Crystal  Case  Theory  Remark  log10 of the equilibrium fractional coverage by the intact molecule at 250 °C, ignoring reactions
clean W(110)  bis(diethylamino)silane adsorbed on a full inhibitor layer of aniline (bound by aniline → C6H6N* + ½ H2; 2.7 per nm²), A = 1.48 nm², P = 10 Pa  transition-state theory on r²SCAN+rVV10  not checked against measurements; with estimated vibrations  -7.3